First-principles data

Compound & System & Theory & Remark & Segregation energy at the most stable site, relative to a substitutional site in bulk Al (negative = favorable segregation) [eV] \\
\hline
Cu segregated at the Σ7 (321)[$\bar{1}$11] symmetric tilt grain boundary in fcc Al & solute concentration at the boundary of 1 atom/1.19 nm² & RPBE & the same calculation in r2SCAN missed its lab check & -0.35 \\